Simulation summary

Crystal & Symmetry & System & Method & Sn off-site displacement Δr [angstrom] \\
\hline
cubic BAs & F-43m & Sn on B's site, charge +1 & r2SCAN & 0.00 \\